Simulation summary

| formula | symmetry | system | method | remark | result |
|---|---|---|---|---|---|
| Na<sub>2</sub>CrO<sub>4</sub> | R-3 | +1% (0001) biaxial strain, out-of-plane dimension fixed | MS2 | - | computed E<sub>g</sub> (direct) 3.173 eV |
| MgSiO<sub>3</sub> post-perovskite | - | - | r²SCAN+D3(BJ) | doubtful | harmonic average of the effective mass of holes over crystal directions 1.129 mₑ |